Compound & Case & Functional & Remark & Maximum energy along the proposed reaction path, relative to the gas-phase reactant [eV] \\
\hline
reaction SiH(CH3)3* → Si(CH3)3* + H* on Ru(0001) precovered with 1.3 hfac per nm² & 1.59 nm² cell, hfac: hexafluoroacetylacetonate & RPBE//rev-vdW-DF2 & any barrier to entering the layer is left out; no saddle was found on the path; the top lies below the separated reactants or products & 0.08 \\
surface step Al(C2H5)2I* → Al(C2H5)I* + C2H5* on aluminum/copper-terminated θ-CuAl2(101) & - & r2SCAN+rVV10//rev-vdW-DF2 & the same calculation in rev-vdW-DF2 missed its lab check; the barrier may be far too high, as the path may not begin at the reactant's lowest pose; no saddle was found on the path & -1.36 \\
dissociation of adsorbed AlCl3 into adsorbed AlCl2 and Cl on the Ta-covered, Al-terminated Al3Ta(110) surface (17.9 Ta nm⁻²) & surface cell area 1.4 nm² & rev-vdW-DF2 & this method missed its lab check on clean surfaces' barriers; no saddle, as the path falls straight to the products; a reactant or product has no intact minimum; further bonds break past the saddle & -4.49 \\
the reaction Ti(CH3)2Cp2* → Ti(CH3)Cp2* + CH3* on Si-terminated C54-TiSi2(111) precovered with 5.5 I per nm² & 1.82 nm² cell & RPBE//rev-vdW-DF2 & any barrier to entering the layer is left out; no saddle, and the path may rise further & 1.08 \\
Al(CH3)3(a) → Al(CH3)2(a) + CH3(a) on Al-terminated Al3Ti(110) with 3.6 adsorbed N(CH3)2 per nm² & surface cell area 1.4 nm² & RPBE//rev-vdW-DF2 & the layer rearranges into a higher form than its reference, and a lower one may exist; the barrier may be far too high, as the top wasn't joined to the reactant; no saddle, as the path falls straight to the products; further bonds break past the saddle & 1.93 \\
Ni(CO)4* → Ni(CO)3* + CO* on CH3CH(CH2)CH3-precovered (2.1 nm⁻²) Al/Ni-terminated NiAl(110) & surface cell area 0.94 nm² & optB88-vdW//rev-vdW-DF2 & the same calculation in rev-vdW-DF2 missed its lab check on clean surfaces' barriers; no saddle, as the path falls straight to the products & -1.48 \\
AlI3(ads) → AlI2(ads) + I(ads) over I-precovered (4.9 per nm²) Al/Rh-terminated RhAl(110) & surface cell area 1.01 nm² & rev-vdW-DF2 & this method missed its lab check on clean surfaces' barriers; the barrier may be too high, as the path starts above the reactants' lowest state; any barrier to entering the layer is left out; no saddle, and the path may rise further & -0.25 \\
reaction Zr(N(CH3)2)3(Cp)* → Zr(CH3NCH2)(N(CH3)2)2(Cp)* + H* on Si-terminated ZrSi2(021) (axes c < a < b) & - & RPBE//rev-vdW-DF2 & no saddle was found on the path & 1.62 \\
the reaction Al(C2H5)2(Cp)* → Al(C2H5)(Cp)* + C2H5* on Al-terminated Ni2Al3(10-11) & - & optB88-vdW//rev-vdW-DF2 & the same calculation in rev-vdW-DF2 missed its lab check; no saddle was found on the path & -1.85 \\
the reaction SiH4* → SiH3* + H* on Si-terminated MnP-type RhSi(011) (axes b < a < c) precovered with 4.4 PF3 per nm² & 1.58 nm² cell & RPBE//rev-vdW-DF2 & any barrier to entering the layer is left out; no saddle was found on the path & 0.64 \\
the reaction Si2Cl6* → SiCl2SiCl3* + Cl* on Si-terminated NbSi2(10-12) precovered with 6.5 CH3 per nm² & 1.53 nm² cell & rev-vdW-DF2 & this method missed its lab check on clean surfaces' barriers; the surface itself rearranges; the layer rearranges into a higher form than its reference, and a lower one may exist; may include a further rebuilding of the surface; any barrier to entering the layer is left out; no saddle, and the path may rise further & 1.17 \\
the reaction MoBr4* → MoBr3* + Br* on Si-terminated Mo3Si(110) precovered with 7.4 CH3 per nm² & 1.35 nm² cell & RPBE//rev-vdW-DF2 & the layer has a lower arrangement that the search missed; the barrier may be far too high, as the top wasn't joined to the reactant; any barrier to entering the layer is left out; no saddle, as the path falls straight to the products & 3.51 \\